Calculated properties

According to DFT-PBEsol, orthorhombic Si2CN4 (Aea2) has a longest Si–X distance (X = first-shell neighbor) of 1.735 Å.
At the DFT-PBEsol level, monoclinic ordered Si0.5Sn0.5 (Cm) ((001) biaxial strain, ε = +2%) shows a longest Si–X distance (X = first-shell neighbor) of 3.288 Å and a strain component in the direction normal to (001) of -2.704 %.
According to DFT-PBE, monoclinic ordered Ge0.25Si0.75 (P2/m) (-0.5% [100] uniaxial strain) has a longest Si–X distance (X = first-shell neighbor) of 2.431 Å and a mean lateral strain ε_lat of 0.069 %.
At the DFT-PBE level, orthorhombic YbScSi2 (Amm2) ((100) biaxial strain, ε = -0.75%) shows a longest Si–X distance (X = first-shell neighbor) of 2.425 Å and a strain component in the direction normal to (100) of 0.363 %.
At the DFT (r2SCAN) level, monoclinic Sn4GeSi7 (Cm) (+2% [010] uniaxial strain) shows a longest Si–X distance (X = first-shell neighbor) of 2.622 Å and a mean lateral strain ε_lat of -0.442 %.
At the DFT (r2SCAN) level, monoclinic ordered Ge1.5Si1.5N4 (Cc) (at p = 5 GPa) shows a longest Si–X distance (X = first-shell neighbor) of 1.752 Å and a ΔV/V of -2.262 %.
At the DFT-PBEsol level, orthorhombic HfMoSi (Pnma) shows a longest Si–X distance (X = first-shell neighbor) of 2.875 Å.
According to DFT-PBE, Ti2NbVSi4 (Pmmm) (+3% biaxial strain in the (001) plane) has a longest Si–X distance (X = first-shell neighbor) of 2.961 Å and a strain component in the direction normal to (001) of -2.881 %.
According to DFT-PBEsol, orthorhombic SnGeSi2O8 (Pmmm) ((001) biaxial strain, ε = +1%) has a longest Si–X distance (X = first-shell neighbor) of 1.933 Å and a strain component in the direction normal to (001) of -0.296 %.
According to DFT-PBE, Pd3Ni5Si8 (Cm) (+1.5% uniaxial strain along [001]) has a longest Si–X distance (X = first-shell neighbor) of 2.777 Å and a mean lateral strain ε_lat of -0.538 %.
At the DFT-PBEsol level, FeB-type TiSi (Pnma) (+3% biaxial strain in the (001) plane) shows a longest Si–X distance (X = first-shell neighbor) of 2.758 Å and a strain component in the direction normal to (001) of -1.467 %.
According to DFT-PBEsol, orthorhombic TiPtSi (Pnma) ((010) biaxial strain, ε = +1%) has a longest Si–X distance (X = first-shell neighbor) of 2.755 Å and a strain component in the direction normal to (010) of -0.969 %.
According to DFT (r2SCAN), monoclinic ordered Sn0.75Si0.25O2 (P2/m) (at p = 20 GPa) has a longest Si–X distance (X = first-shell neighbor) of 1.880 Å and a ΔV/V of -7.436 %.
According to DFT-PBE, monoclinic GeSiN2O (P21) ((100) biaxial strain, ε = +1.5%) has a longest Si–X distance (X = first-shell neighbor) of 1.752 Å and a strain component in the direction normal to (100) of -0.848 %.
At the DFT-PBEsol level, monoclinic PbSi3C2Ge2 (Cm) ((001) biaxial strain, ε = +0.5%) shows a longest Si–X distance (X = first-shell neighbor) of 1.954 Å and a strain component in the direction normal to (001) of -0.310 %.
According to DFT (LDA), orthorhombic Si2GeO6 (C222) ((001) biaxial strain, ε = -1%) has a longest Si–X distance (X = first-shell neighbor) of 1.611 Å and a strain component in the direction normal to (001) of 1.248 %.